DFT results

PBE+D3(BJ) run on rhombohedral Al5P3As2 (R3m, rhombohedral), Sn_As defect (site 1 of 2), 1 of 8 replaced (remark: doubtful: the moment doesn't fit the electron count, so bands are partly filled on this k-mesh) finished: total spin moment ms of the cell = 0.556 Bohr magnetons, largest atomic spin magnetic moment = 0.246 Bohr magnetons